When a Zn atom (bonded to 4 O at 1.90 to 2.02 Å) in amorphous phase of In-Ga-Zn-O with 3:1:2 cation stoichiometry (defect-free quenched configuration #3) is calculated with r2SCAN with semicore states (remark: such values missed their lab check; a learned potential made the glass), the C_Q(⁶⁷Zn) is 17.0 MHz. We ran HSE06 hybrid DFT on an O vacancy with added 2 H near the interface of amorphous SiO2 on amorphous InGaZnO4 (model 2) (5.7 Å into the amorphous SiO2 from interface 2) (remark: one site in one model; shallow levels aren't counted; the passivant doesn't stay bonded at the defect; includes a wider rearrangement of the stack) and found that its thermodynamically stable charge state with E$_{F}$ at the valence band maximum of amorphous InGaZnO$_{4}$ is 4 e and its q(E$_{F}$ = E$_{CBM}$), a-InGaZnO$_{4}$ is 0.00 e. When bond scission in adsorbed C$_{2}$H$_{6}$ to give 2 CH$_{3}$* on the Al/Ni-terminated surface of NiAl(110) is calculated with harmonic transition-state theory on RPBE//rev-vdW-DF2 (remark: the surface itself rearranges), the log10 of the reverse rate constant in s⁻¹ at 300 °C, per site at unit coverages is -0.2 and the log10 of the reactive sticking coefficient at 300 °C is -29.8. When $\mathrm{Pd_{Hf}}$ in monoclinic HfO$_{2}$ (P2$_{1}$/c, no. 14) (overall spin moment 1 μB when the defect charge is -3, 0 μB when it is -4) is calculated with HISS (remark: it has rearranged away from the named sites; a lower electronic state was found; one vibration describes it poorly; the host also self-traps holes; such barriers missed their lab check, and real ones can be far lower), the nonradiative hole capture barrier in the Marcus approximation, charge state -4 before capture is 1.63 eV. When an O atom (bonded to 1 In and 2 Ga; 3.16 Å from the defect) at interstitial H (charge +1; as a hydroxyl; nearest metals In at 2.4 Å, Ga at 2.5 Å, In at 2.6 Å, Ga at 3.0 Å and Ga at 3.4 Å) in amorphous In-Ga mixed oxide with a molar In-to-Ga ratio of 1:5 is calculated with HSE06 on r2SCAN geometries (remark: such values missed their lab check; a learned potential made the glass), the ¹⁷O quadrupolar coupling constant C_Q is 4.22 MHz. We ran CCSD(T)//PBE0-D3(BJ) on the gas-phase reaction InEt2(hmds) + NH3 → InEt2(NH2) + SiMe3(NHSiMe3) (hmds: bis(trimethylsilyl)amido) (remark: not checked against measurements) and found that its ΔH(298 K) of reaction is 28.8 kJ/mol. When bis(cyclopentadienyl)dimethylhafnium adsorbed on hydroxylated monoclinic ZrO2(-111), with 4.5 bridging OH per nm² (1.33 nm² cell) is calculated with transition-state theory on ωB97M-V//r2SCAN+rVV10 (remark: not checked against measurements; includes a rearrangement of the surface), the Arrhenius desorption activation energy of the intact molecule at 250 °C is 1.00 eV, the log10 of the first-order rate constant for molecular desorption in s⁻¹ at 150 °C is 6.1, the log10 of the first-order rate constant for molecular desorption in s⁻¹ at 250 °C is 8.4, the log10 of the first-order rate constant for molecular desorption in s⁻¹ at 350 °C is 9.9 and the log10 of the first-order rate constant for molecular desorption in s⁻¹ at 450 °C is 11.0. When gaseous GeH(NH2) (name: amidohydridogermanium) is calculated with ωB97X-D3(BJ), the germanium–hydrogen distance (centre to ligand) is 1.595 angstrom, the germanium–nitrogen distance is 1.814 angstrom and the angle H-Ge-N is 93 degrees. When a Hf atom (bonded to 4 Cl, and to 4 Mo of the surface) of intact adsorbed HfCl4 on pristine molybdenum (110) substrate (adsorption density 0.89 nm⁻²) is calculated with r2SCAN ΔSCF on r2SCAN+rVV10 geometries (remark: its lab check passed, but had no case like this; its calibration, in a metal, may not carry over; less sure for a transition metal in a compound), the Hf 4f7/2 binding energy (referenced to the Fermi level, calibrated to one measured line) is 15.20 eV. When gaseous Ru(C6H6)⁻ (quartet, anion of: (benzene)ruthenium) is calculated with ωB97X-D3(BJ), the ruthenium–carbon distance (centre to ligand) is 2.230 angstrom. When lone titanium atom on a free-standing one-layer 1T-PtS$_{2}$ membrane with one missing S atom in the top face is calculated with RPBE on r2SCAN+rVV10 geometries (remark: the same calculation in r2SCAN+rVV10 missed its lab check; a lower state that displaces an atom of the sheet isn't counted), the binding energy at the global-minimum site with respect to the free atom, positive if bound is 5.20 eV. We ran HSE06 ΔSCF on r2SCAN geometries on an In atom (neighbours O at 2.04, 2.10, 2.17, 2.29 and 2.34 Å; nearest metal Zn at 3.05 Å; 2.49 Å from the defect) at interstitial H (charge +1; as a hydroxyl; nearest metals In at 2.5 Å, In at 2.6 Å, In at 2.7 Å, In at 2.7 Å and In at 3.0 Å) in amorphous phase of In-Ga-Zn-O with 5:1:3 cation stoichiometry (remark: not checked against measurements; a learned potential made the glass; without the cell's charged background, about 0.2 eV higher per unit of positive charge) and found that its In 3d binding energy relative to the average for indium in the defect-free film is 0.82 eV. When $\mathrm{Ti_{Si}}$ in ZrSi$_{2}$ (zirconium silicide) (Cmcm, no. 63) (Si 4c site with nearest-neighbor Si at 2.60 Å) is calculated with r2SCAN meta-GGA (remark: it's magnetic in only some functionals), the point-defect relaxation volume from a 216-site supercell calculation is 6.5 Å3, the nearest defect atom–Si distance is 2.65 angstrom, the Δr(Ti), displacement of the defect atom from the site centre is 0.19 angstrom, the Bader charge of the Ti defect atom is 1.05 e and the m$_{loc}$(Ti defect), sign relative to the total moment of the cell is 0.99 Bohr magnetons. We ran RPBE on the Al vacancy on Ca-terminated C15 Al2Ca(111) (top atoms shifted to the lowest form found in the cut's own cell) (remark: the same calculation in r2SCAN missed its lab check on pure metals' adatoms; this form of the face wouldn't be stable in equilibrium) and found that its migration barrier is 2.18 eV and its sum of formation and migration energies for diffusion, stoichiometric composition at 300 °C is 3.42 eV. We ran r2SCAN + Boltzmann transport with electron-phonon scattering on half-Heusler MgNiBi (remark: this method missed its lab check) and found that its phonon-limited electrical resistivity at 295 K is 9.95 μΩ cm and its electron mean free path at 295 K, ρλ/ρ$_{ph}$ is 11.3 nm. We ran ωB97M-V//PBE0-D3(BJ) on gaseous Mn(guan)2 (guan: N,N'-diisopropyl-2-dimethylamidoguanidinato) and found that its ground-state spin multiplicity is 6.